First-principles data

r2SCAN+rVV10 run on isolated Co adatom on strained Ir(111) (in-plane ε_xx = ε_yy = −3%) (remark: this method missed its lab check on metal adatoms) finished: E_ads (vs. isolated atom, negative = bound) = -3.941 eV
HISS run on alpha-quartz SiO2 (space group P3_221), defect pair of a Zr atom occupying a Si lattice site and a Zr atom occupying a Si lattice site (Zr_{Si}–Zr_{Si}), net spin 0 μB at charge 0 and 1 μB at charge -1, in a metastable form at charge -1 (remark: the same atoms are lower as another defect; the pair isn't bound at some charges) finished: mass-weighted displacement ΔQ between charge states 0 and -1 = 7.68 amu^½ Å, peak atomic displacement for the 0/-1 charge-state pair = 0.66 Å
r2SCAN+rVV10 run on amorphous Si2N2O with 1.7 NH2, 3.4 OH and 3.4 NH per nm², etch step (*NH)2(*O)Si(OH) + HF(g) + HF(g) → (*NH)2(*O)SiF + HF(g) + H2O(g) (HF replacing OH, with a second HF as the proton's relay), at the Si that starts bonded to O at 1.62, O at 1.66, N at 1.70 and N at 1.73 Å, whose 1.62 Å bond breaks, 1.18 nm² cell (remark: this method missed its lab check on barriers; a higher saddle may lie on the way; its edge-sharing tetrahedra may be unusually reactive; one patch of a glass that a learned potential made; one site of one small amorphous model; the saddle covers only a later part of the step; the surface is metastable, as it has a lower form) finished: E(TS) − E(adsorbed reactants) = 1.57 eV, TS energy relative to isolated reactants = -0.22 eV
LC-ωPBE-D3(BJ)/SMD//B3LYP-D4 run on Si-N cleavage reaction in silicon nitride wet etching by aqueous HF2⁻ (model cluster SiF3-N(SiH3)2), 4 further explicit waters, etchant at 1 mol/L, associative path (remark: this method missed its lab check; ωB97M-V's Si-N barriers are far below those from measured etch rates) finished: activation free energy at 25 °C (largest rise from the reactants or any earlier minimum) = 32.5 kJ/mol, log10 of the pseudo-first-order Eyring rate constant per bond in s⁻¹ at 25 °C and 1 mol/L etchant = 7.1
PBEsol ΔSCF on r2SCAN+rVV10 geometries run on hydroxylated wurtzite ZnO(0001) surface with 5.6 OH per nm² in bridge sites, surface Zn atom (bonded to 5 O; 1.1 Å below the adsorbate-free surface's top heavy atom) beside intact adsorbed N2H4, coverage 0.92 per nm² (remark: the slab has an unscreened polarization field; the slab's own field lowers the top's lines by roughly 0.2 eV against the substrate's; a bond of the surface opens) finished: XPS chemical shift of Zn 2p3/2 from the substrate component = 0.08 eV
PBEsol run on clean Ru(0001) surface, band of the C-C stretch of CH bonded to two C, Pt and Ru (mixed with the bend of CH bonded to two C, Pt and Ru; the lower in wavenumber of 2 such; 2 modes per cell) at the reacting site after the step Pt(MeCp)Me3 → C9H15Pt* + H* (Pt(MeCp)Me3 dissociates at a C-H bond of the ring's methyl), 1.0 nm² cell (remark: the product may have lower forms) finished: average interatomic distance in the bonds that stretch = 1.480 Å
ωB97X-D3(BJ) run on gaseous Cr(CO)4(NCMe)⁺, quartet, cation of: (acetonitrile)tetracarbonylchromium (remark: a ground state's spin is unsure) finished: zero-point vibrational energy (ZPVE) = 2.142 eV
HSE06 on r2SCAN+rVV10 geometries run on Ti-doped antipolar orthorhombic Pbca Hf0.5Zr0.5O2 with 12.5% of the cation sites occupied by Ti, clamped to the polar phase's (001) plane at 0% biaxial strain, in its own lowest orientation, one quasi-random Hf14Zr14Ti4O64 cell (remark: not checked against measurements) finished: theoretical band-gap energy (counting any defect levels) = 4.59 eV
rev-vdW-DF2 run on adsorbed CCO on Mo(321) with preadsorbed O at 18.9 atoms/nm², 1.11 nm² cell (remark: the surface itself rearranges; the layer rearranges into a lower form than its reference; an adsorbed state may be short-lived; may include a further rebuilding of the surface) finished: shortest C–Mo bond length between adsorbate and surface = 2.13 Å, adsorbate C–C bond length = 1.33 Å, d_C–O of the adsorbed species = 1.16 Å
r2SCAN+rVV10 run on (NH2 + H)/Si(100)-(2×1) with one pair on every dimer and all pairs oriented alike along the row, loss peak (mostly the scissor of NH2 bonded to Si) in the infrared difference spectrum (after less before, reacting groups only, field normal to the surface, 20 cm-1 line width) of the step N-H* + HfCl4 → N-HfCl3* + HCl, 1.2 nm² cell (remark: not checked against measurements; the product may have lower forms) finished: magnitude of the negative IR difference peak per cell, as the intensity of one line of equal height = 17 km/mol
HSE06 run on gallium on the silicon site near the interface of a-SiO2 on a-InGaZnO4, 5.7 Å into the amorphous SiO2 from interface 1, at a site bonded to 4 O (remark: one site in one model) finished: net spin magnetic moment in charge state +1 = 0.00 μB, closest-neighbor bond length of the Ga atom, to O, charge state +1 = 1.704 Å, atomic charge of Ga in the intrinsic atomic orbital basis, charge state +1 = 1.31 e
HSE06 on r2SCAN geometries run on amorphous In-Ga oxide (In:Ga = 2:1), O atom (bonded to 3 In and 1 Ga; 3.76 Å from the defect) at an O vacancy (charge 0; the missing O was bonded to 4 In; nearest metals In at 1.6 Å, In at 2.2 Å, In at 2.2 Å, In at 2.6 Å and In at 3.6 Å) (remark: such values missed their lab check; a learned potential made the glass; the sign means little, as η is near 1) finished: nuclear quadrupole coupling constant C_Q of ¹⁷O = 1.52 MHz
ωB97M-V//ωB97X-D3(BJ) run on the gas-phase abstraction SiCl(CH3)3 + CH3 → SiCl(CH2)(CH3)2 + CH4 finished: ΔH of reaction at 298 K = -12.4 kJ/mol, Δ_rG(100 °C, 1 bar) = -15.5 kJ/mol, Δ_rG(200 °C, 1 bar) = -16.0 kJ/mol, Δ_rG(300 °C, 1 bar) = -16.3 kJ/mol, Δ_rG(400 °C, 1 bar) = -16.6 kJ/mol
r2SCAN run on Zn-doped polar orthorhombic Hf0.5Zr0.5O2 (Pca2₁) with Zn on 3.12% of cation sites and charge-compensating vacancies on 1.56% of O sites, (001) film at +2% biaxial strain, one quasi-random Zr16Hf15ZnO63 cell, uniform polarization reversal with the polar and spacer layers swapping roles (remark: not checked against measurements) finished: polarization switching barrier = 12.0 meV per formula unit, energy of the polarization-reversed state with respect to the starting state, for a fixed dopant arrangement = 9.5 meV per formula unit, spontaneous polarization P_s (half the switched charge along c) = 39.4 μC cm⁻²
PBEsol on HSE06 geometries run on zinc-blende SiGe (space group F-43m), Y on Si's site, an ordered alloy, charge 0, spin 1/2, about Cs symmetry, nucleus: Ge with 4 Si at 2.39 to 2.42 Å, 3.19 Å from the atom with the most spin, mean of 2 alike (remark: sensitive to the k-mesh; rough, as it's sensitive to the k-mesh; the isotropic part lacks core polarization) finished: isotropic ⁷³Ge hyperfine constant = -3.00 MHz, b(⁷³Ge) (hyperfine tensor with A∥ = a + 2b) = -0.50 MHz
r2SCAN run on amorphous InZnO_x (In/Zn = 1/1), In atom (neighbours O at 2.10, 2.12, 2.18, 2.21, 2.24 and 2.27 Å; nearest metal Zn at 3.14 Å; 3.05 Å from the defect) at interstitial H (charge +1; as a hydroxyl; nearest metals In at 2.6 Å, In at 2.7 Å, In at 2.8 Å, Zn at 3.0 Å and In at 3.1 Å) (remark: such values missed their lab check, which had only other elements; a learned potential made the glass) finished: C_Q(¹¹⁵In) = 151 MHz, quadrupolar asymmetry parameter η_Q = 0.49
HSE06 run on interstitial H near the interface of ZrO2/SiO2 on Si(001), 4.9 Å into the amorphous ZrO2 from interface 2, the first interface of SiO2 with ZrO2, bonded to 1 O at charge +1, bonded to 3 Zr at charge -1, Fermi level at the VBM of Si, against H2 molecules (remark: one site in one model; not checked against measurements) finished: ΔH_f (q = +1) = 0.17 eV, ΔH_f (q = -1) = 0.76 eV
r2SCAN run on AuAl2 (space group Fm-3m), Y on Au's site finished: q_Bader(Y) = 1.59 e, Y magnetic moment = 0 μB, Ω_rel = 7.6 Å3, nearest Y–Al separation = 2.90 Å, nearest Y–Au separation = 2.99 Å
PBEsol ΔSCF on r2SCAN+rVV10 geometries run on structurally distorted (100)-oriented cubic TaN with a bare surface, Ga atom (bonded to 3 C, and to N of the surface) of intact adsorbed GaMe3, coverage 0.65 per nm² (remark: its lab check passed, but had no case like this; the thin slab distorts; the surface is metastable, as it has a lower form; the slab is probably too thin, so it may be 0.4 eV off; its calibration, in a metal, may not carry over) finished: Ga 2p3/2 binding energy (referenced to the Fermi level, calibrated to one measured line) = 1117.46 eV
HISS run on 4H-SiC (space group P63mc), interstitial Ru, net spin 1 μB at charge +1 and 0 μB at charge 0, in a metastable form at charge 0 (remark: one charge is never the lowest (negative U); a lower electronic state was found; such values missed their lab check) finished: vertical photoionization energy for electron emission from charge state 0 = 1.46 eV, vertical transition energy for radiative hole capture, initial charge state 0 = 2.22 eV
PBEsol ΔSCF on r2SCAN+rVV10 geometries run on bare anatase TiO2(101), surface Ti atom (bonded to 5 O, and to F of the adsorbate; 0.8 Å below the adsorbate-free surface's top heavy atom) beside intact adsorbed BF3, coverage 0.86 per nm² (remark: its lab check passed, but had no case like this; its calibration, in a metal, may not carry over; less sure for a transition metal in a compound) finished: Ti 2p3/2 core ionization energy (relative to the vacuum level of the surface with no adsorbate, calibrated using one experimental peak) = 463.19 eV
rev-vdW-DF2 run on β-Si3N4(0001) functionalized with NH2 at 6.0/nm² and NH at 6.0/nm², band of the N-H stretch of hydrogen-bonded NH bonded to two Si (one mode per cell) at the reacting site after the step N-H* + B2H6 → N-B2H5* + H2, 1.5 nm² cell (remark: the product may have lower forms) finished: average interatomic distance in the bonds that stretch = 1.037 Å
rev-vdW-DF2 run on cyclo-C(CH2CH3)CH2CH2CH2CH_ads at the Al/Ru-terminated RuAl(110) surface (remark: this method missed its lab check) finished: adsorption energy ΔE_ads (exothermic negative) = -1.43 eV, formation energy relative to CH4(g) and H2(g) = 4.45 eV
LAK on r2SCAN geometries run on diamond (space group Fd-3m) doped with 3.12 at.% substitutional silicon on carbon sites (5.5×10²¹ atoms/cm³), periodic array of neutral dopants, at the undoped r2SCAN lattice, no spin-orbit coupling (remark: not checked against measurements) finished: number of free carriers per dopant atom in the host bands = 0.00
r2SCAN-D4//ωB97X-D3(BJ) run on the gas-phase protolysis ScBrF2 + HF → ScF3 + HBr (remark: the same calculation in ωB97M-V missed its lab check on transition metals' reaction enthalpies) finished: ΔH of reaction at 298 K = -15.8 kJ/mol
r2SCAN+rVV10//rev-vdW-DF2 run on reaction Cl2* → 2 Cl* on Si-terminated C49-TiSi2(021) (axes a < c < b) (remark: the same calculation in rev-vdW-DF2 missed its lab check; no saddle, as the path falls straight to the products; a reactant or product has no intact minimum) finished: maximum energy along the proposed reaction path, relative to the gas-phase reactant = -0.23 eV
r2SCAN run on Ta2AlC (space group P63/mmc), Hf migration by the vacancy mechanism, starting from Hf on Al's site and a vacancy of Al, whose lowest pair has Hf moved to Ta's site (remark: this method missed its lab check; diffusion in real samples may be far faster) finished: activation energy of diffusion with equilibrium vacancies, referenced to bulk Al = 4.21 eV
RPBE//rev-vdW-DF2 run on fragmentation of Rh(100)-bound SiH2OC(CF3)(CHC(CF3)(O)) into SiH2 and hexafluoroacetylacetonate (hfac) adsorbates, hfac: hexafluoroacetylacetonate (remark: the saddle is mainly another motion than the bond's breaking; a reactant or product has no intact minimum; further bonds break past the saddle) finished: E_TS − E_IS, with the adsorbed reactant as initial state = 0.03 eV
HSE06 run on bixbyite In2O3, Ag atom occupying an In lattice site (Ag_{In}), on the In site with 6 O neighbours at a mean 2.19 Å, net spin 1 μB at charge +1 and 0 μB at charge 0, in a metastable form at charge +1 (remark: such barriers missed their lab check, and real ones can be far lower) finished: classical electron capture barrier at charge +1 from the configuration coordinate diagram = 0.30 eV, Marcus barrier for electron capture in charge state +1 = 0.46 eV
rev-vdW-DF2 run on hydroxylated monoclinic HfO2(001), with 7.6 bridging OH per nm², band of the antisymmetric Hf-O stretch of O bonded to three Hf (mixed with the skeletal bend at Hf bonded to Cl and four O; Hf-O stretch of O bonded to two Hf; the 2nd highest in wavenumber of 3 such; one mode per cell) at the reacting site after the step O-H* + (O)2HfCl2* → (O)3HfCl* + HCl (earlier: HfCl4 binds at O-H and loses Cl as HCl, then the grafted group loses Cl as HCl to another O-H; one surface proton had also moved), 1.1 nm² cell (remark: not checked against measurements; the product may have lower forms; less sure, as it couples to atoms that were held) finished: IR band intensity per simulation cell (electric field along the surface normal) = 0.6 km/mol
HSE06 run on nitrogen on the oxygen site near the interface of a-HfO2 on a-InGa3Zn2O8, 5.5 Å into the amorphous HfO2 from interface 1, at a site bonded to 4 Hf (remark: one site in one model; this method missed its lab check) finished: isotropic N-14 hyperfine coupling constant of the atom with the largest spin density, charge state +3 = 25.6 MHz
r2SCAN ΔSCF on r2SCAN+rVV10 geometries run on clean Al(111) surface, N atom (in H3N2; bonded to 2 H and N, and to Al of the surface) of the adsorbed product of the step N2H4 → NHNH2* + H* (N2H4 dissociates at a bond to H), coverage 0.91 per nm² (remark: not checked against measurements; the product may have lower forms) finished: N 1s binding energy shift with respect to N bound to 2 H and another N in gaseous N2H4 (adsorbate-free surface's work function added) = -0.82 eV, initial-state contribution to the N 1s core-level shift relative to N bonded to 2 H and N in gas-phase N2H4 (work function of the adsorbate-free surface added) = 2.83 eV, screening contribution to the N 1s binding energy shift with respect to N bound to 2 H and N in gaseous N2H4 (adsorbate-free surface work function added) = -3.65 eV